First-principles data

compound  system  method  remark  Voronoi spin population of the atom [electrons]  spin-up minus spin-down s occupation in the atom's PAW sphere [electrons]  integrated p spin density inside the atomic PAW sphere [electrons]  d-orbital spin population in the atom's PAW sphere [electrons]
2H-aluminum nitride  Li incorporated on the Al sublattice next to Ti incorporated on the Al sublattice (Li_{Al}–Ti_{Al}), charge +1, spin 1, about C1 symmetry, nucleus: Al with 4 N at 1.86 to 1.89 Å, 1.89 Å from the atom with the most spin  HSE06  the ground state is unsure  -0.002  -0.003  -0.005  0.004